Computed values

Q: What does r²SCAN give for Ta₃Ti₂CN₄ (P-6m2) (lattice fixed to that of Ta₃V₂CN₄)?
A: The net magnetization is 0.13 μ_B/atom.

Q: What does LDA give for VAl₂F₄ (I4/mmm) (lattice fixed to that of VTl₂F₄)?
A: The net magnetization is 0.30 μ_B/atom.

Q: What does WC give for L12 VPd₃ (remark: not the ground state; doubtful)?
A: The net magnetization is 0.31 μ_B/atom.

Task: estimate the WC result for Sc₄HfTiIn₆ (I4/mmm).
Answer: net magnetization 0.00 μ_B/atom

Q: What does rev-vdW-DF2 give for VSeTe (C2/m)?
A: The net magnetization is 0.18 μ_B/atom.

Q: What does PBEsol give for GdTeSe₂O (P4/nmm)?
A: The net magnetization is 1.40 μ_B/atom.

Task: estimate the r²SCAN result for HfMnCuRh (F-43m) (lattice fixed to that of HfMnIrRh).
Answer: net magnetization 1.13 μ_B/atom

Task: estimate the r²SCAN result for V₃GaO₈ (Cm) (under uniaxial strain of -3.6% in the [010] direction, other dimensions fixed).
Answer: net magnetization 0.17 μ_B/atom